Calculated properties

compound, symmetry, case, theory, result, expt.
tetragonal YTiAl₂O₆, "I4̄2m, #121", -, rVV10+U, harmonic mean of the directional hole effective masses 2.260 m_0; highest spin moment of any atom 0.772 μB, -
tetragonal GeBiSbS₄, "I4̄m2, #119", -, SevenNet-0 (machine-learned potential), E_form -0.2 eV/atom, -
monoclinic TiTaWN₃, "Pm, #6", at 1.5 GPa, r2SCAN+rVV10, mean density of states in a window of roughly ±0.4 eV centred on EF 0.182 states/eV per atom, -
wurtzite AlAs, P63mc, on the lattice of GaAs, GFN1-xTB (tight binding), c44 20.77 GPa; Poisson's ratio (Hill) 0.193; vL (polycrystal) 4.366 km/s; aggregate shear-wave velocity VS 2.694 km/s; Debye temperature (elastic) 306.4 K, "unstrained AlAs (F-43m): longitudinal speed of sound = 5.7 km/s (approximate, derived from GaAs/AlAs superlattice line frequencies with elastic model, along growth axis, Raman folded acoustic phonons); unstrained AlAs (sphalerite, F-43m): Debye temperature = 417 K; unstrained AlAs (zincblende, F-43m): Poisson's ratio = 0.3"
trigonal WTaSTe₃, "P3m1, #156", at 6 GPa, vdW-DF-C09, mean density of states in a window of roughly ±0.2 eV centred on EF 0.831 states/eV per atom, -
trigonal HgZnOSe, "P3m1, #156", -, GGA-PBEsol, ρ 7.959 g/cm3; mean nearest-neighbour distance 2.234 Å; lattice constant a 3.581 Å; c lattice constant 6.781 Å; avg. NN distance at the Se site (4 neighbors) 2.598 Å, -
tetragonal ordered Al₀.₇₅In₀.₂₅, "I4/mmm, #139", +1% biaxial strain in the (001) plane, GGA-PBEsol, mean density of states in a window of roughly ±0.2 eV centred on EF 0.438 states/eV per atom; mean Fermi speed 13.59 10⁵ m/s, -
cubic Zr₄Co₇Ge₆, "Im3̄m, #229", -, LDA, mean density of states in a window of roughly ±0.4 eV centred on EF 0.545 states/eV per atom, -